First-principles data

Na2Hg2CaBi2 in R-3m, biaxially strained by -1% in the (0001) plane; DFT (PBEsol); average DOS within approximately ±0.2 eV of the Fermi level: 0.360 states/eV per atom; total energy per atom referenced to zero strain: 1.333 meV per atom; mean in-plane normal stress in the tension-positive convention: -0.658 GPa
CaBiSe2F in P4/nmm; HSE06 hybrid DFT; calculated direct band gap: 0.949 eV; median of the optical transition energies: 2.503 eV
Mg2TiO4 in Imma, pressure: 16 GPa; GAM; calculated direct band gap: 3.391 eV
C6H12N2Te4 in P-1; r2SCAN+rVV10; median of the optical transition energies: 4.127 eV
Ba6NiAu in P-31c; r2SCAN meta-GGA; theoretical density: 4.392 g/cm³; mean nearest-neighbor separation: 3.139 Å; cell length a: 7.894 Å; lattice constant c: 15.12 Å; Au-site bond length averaged over the 6 nearest neighbours: 3.290 Å
CaRhAs in P213; SCAN+rVV10; average DOS within approximately ±0.4 eV of the Fermi level: 0.294 states/eV per atom
In2S2Te in Immm; SevenNet-l3i5 (machine-learned potential); atomic volume: 29 Å3/atom
ordered Cs0.75Rb0.25Cl in Im-3m; rev-vdW-DF2 (remark: without LO-TO splitting); highest Γ-point phonon frequency: 133 cm^-1
Sr2Ni2SnSi3 in Cm, -0.75% uniaxial strain along [100]; r2SCAN meta-GGA; cell length a: 8.765 Å; cell parameter along the b axis: 8.344 Å; lattice constant c: 8.875 Å; theoretical density: 5.233 g/cm³; mean nearest-neighbor separation: 2.572 Å; distance from strontium to the closest atom in its first coordination shell: 3.125 Å
Mg3Gd2Co2 in C2/m; DFT (PBEsol); atomic volume: 20 Å3/atom
Sc5PAs4 in Immm; DFT (PBEsol); average DOS within approximately ±0.2 eV of the Fermi level: 0.141 states/eV per atom
WMo2S2Se4 in Cm; MS-B86bl (remark: doubtful); effective mass of electrons: 0.61 mₑ
CaNi2As2 in P4/nmm, -4.5% biaxial strain in the (001) plane; r2SCAN meta-GGA; cell length a: 3.936 Å; lattice constant c: 10.00 Å; theoretical density: 6.587 g/cm³; mean nearest-neighbor separation: 2.491 Å; distance from nickel to the closest atom in its first coordination shell: 2.357 Å; largest Ni–ligand distance in the first coordination shell: 2.384 Å
BaPbAl4Se4Te4 in C222; vdW-DF-C09; calculated VBM–CBM gap: 1.9 eV
C3H6S in P21/c; rVV10; largest C–ligand distance in the first coordination shell: 1.108 Å
Sr2PbO4 in I4/mmm; r2SCAN meta-GGA; effective mass of electrons: 0.41 mₑ
AuCuFe2O4 in P-6m2, biaxially strained by +2.4% in the (0001) plane; HSE06 hybrid DFT; max. atomic spin moment ms: 4.222 μB
AlWTiHf2N5 in Imm2, -2% uniaxial strain along [010]; PBEsol+DMFT; calculated VBM–CBM gap: 0.0 eV
Mg2ZnP2 in Ibam; r2SCAN meta-GGA; formation enthalpy: -0.6 eV per atom
CaHfSe3 in Amm2; TASK; median of the optical transition energies: 4.517 eV
Sr2SnRuO6 in C2/m; r2SCAN meta-GGA; formation enthalpy: -2.2 eV per atom
Ti3TaZn2C2 in P3m1; RPA@r2SCAN; formation enthalpy: -0.5 eV per atom
C6H6N2O2 in Pna21; GLLB-SC; effective mass of electrons: 3.96 mₑ
NbZr2Se3Te2S in Cm; DFT-LDA; average DOS within approximately ±0.2 eV of the Fermi level: 0.447 states/eV per atom